Computed values

RPBE predicts that Ru segregant at the Ti-terminated Ir(111)/TiN(111) coincidence interface (one impurity atom per 1.02 nm², near-coincidence match of 16:13 surface cells, in-plane rotation 13.9°, misfit accommodated by straining TiN 0.8% and 0.8%) (remark: the same calculation in r2SCAN missed its lab check; an idealized interface, with no sites tried inside the TiN; the conductor would break within itself first) has a Rice-Wang change in work of separation per solute atom, solute on the TiN fracture surface (negative if embrittling) of 0.20 eV. GGA-PBEsol predicts that Zn at the Σ11 (332)[1-10] symmetric tilt grain boundary in bcc Mo (area per solute atom of 0.93 nm²) (remark: only its sign in r2SCAN was checked against measurements) has a Rice-Wang embrittlement energy per solute atom, signed negative for embrittlers and positive for cohesion enhancers, solute at its lowest-energy site on either fracture surface of -0.94 eV. RPBE predicts that C at the coincidence interface of Rh(111) with Ta-terminated WC-type TaN(0001) (one solute atom per 1.00 nm², matched at 16:13 surface cells, rotated by 13.9°, TaN strained by 1.5% and 1.5%) (remark: the same calculation in r2SCAN missed its lab check; an idealized interface, with no sites tried inside the TaN; the conductor would break within itself first) has a free-surface minus interface segregation energy per solute atom (Rice-Wang, negative = embrittling), with the solute on the Rh fracture surface of 0.02 eV. RPBE predicts that Ge at the (10-11)[1-210] symmetric tilt grain boundary of hcp Ru (area per solute atom of 0.66 nm²) (remark: only its sign in r2SCAN was checked against measurements) has a Rice-Wang embrittlement energy per solute atom, signed negative for embrittlers and positive for cohesion enhancers, solute at its lowest-energy site on either fracture surface of -1.31 eV. rev-vdW-DF2 predicts that interstitial N at the coincidence interface of C54 TiSi2(001) with two sheets of graphene (one solute atom per 0.59 nm², matched at 1:4 surface cells, rotated by 0.1°, graphene strained by -2.8% and -3.4%, with a the shortest axis and c the longest) (remark: the same calculation in r2SCAN missed its lab check; an idealized interface, with no sites tried inside the graphene) has a Rice-Wang change in work of separation per solute atom, solute on the TiSi2 fracture surface (negative if embrittling) of -0.35 eV. GGA-PBEsol predicts that boron solute at the Σ7 CSL symmetric tilt boundary (321)[-111] in fcc rhodium (area per solute atom of 0.81 nm²) (remark: only its sign in r2SCAN was checked against measurements) has a Rice-Wang embrittlement energy per solute atom, signed negative for embrittlers and positive for cohesion enhancers, solute at its lowest-energy site on either fracture surface of 0.28 eV. r²SCAN predicts that Si substituting for Ru at the coincidence interface of RuAl(110) with Ta-terminated WC-type TaN(0001) (one solute atom per 1.51 nm², matched at 6:10 surface cells, rotated by 24.7°, TaN strained by 1.6% and -0.5%) (remark: this method missed its lab check; an idealized interface, with no sites tried inside the TaN; a lower, rearranged form isn't counted; the host has moments that may be an artifact; the conductor would break within itself first) has a Rice-Wang change in work of separation per solute atom, solute on the RuAl fracture surface (negative if embrittling) of -1.44 eV and a ΔW_sep (solute on the RuAl fracture surface) of -0.15 J/m². RPBE predicts that Ti-segregated Cu(001)/TiN(001) coincidence interface (one impurity atom per 0.83 nm², near-coincidence match of 13:9 surface cells, in-plane rotation 33.7°, misfit accommodated by straining TiN 1.5% and 1.5%) (remark: the same calculation in r2SCAN missed its lab check; an idealized interface, with no sites tried inside the TiN) has a Rice-Wang change in work of separation per solute atom, solute on the TiN fracture surface (negative if embrittling) of 3.24 eV. GGA-PBEsol predicts that Ag solute at the Σ9 (111)/(-1-15)[1-10] asymmetric tilt GB in fcc Cu (area per solute atom of 1.00 nm²) (remark: only its sign in r2SCAN was checked against measurements) has a Rice-Wang embrittlement energy per solute atom, signed negative for embrittlers and positive for cohesion enhancers, solute at its lowest-energy site on either fracture surface of -0.28 eV. RPBE predicts that S at a Co site of the [001] Σ5 (310) symmetric tilt grain boundary in C1 (CaF2-type) CoSi2 (area per solute atom of 0.89 nm²) (remark: not checked against measurements; a lower, rearranged form isn't counted; the host has moments that may be an artifact; the fracture surfaces are metastable) has a ΔW_sep per solute atom (Rice-Wang), as-cleaved solute site, negative for embrittlement of -2.98 eV. RPBE gives substitutional C on Si sites at the (103)[010] symmetric tilt grain boundary of C11b-WSi2 (area per solute atom of 1.00 nm²) (remark: not checked against measurements) a Rice-Wang embrittlement energy per solute atom, signed negative for embrittlers and positive for cohesion enhancers, solute at its lowest-energy site on either fracture surface of -1.15 eV. GGA-PBEsol predicts that Ni-site Ta at the [1-10] symmetric tilt Σ3 (112) grain boundary in CsCl-type NiAl (area per solute atom of 0.80 nm²) (remark: not checked against measurements) has a Rice-Wang embrittlement energy per solute atom, signed negative for embrittlers and positive for cohesion enhancers, solute at its lowest-energy site on either fracture surface of -0.22 eV.